Q: What does optB86b-vdW give for Ru2RhNi in P2/m?
A: The average volume per atom is 13 Å3/atom.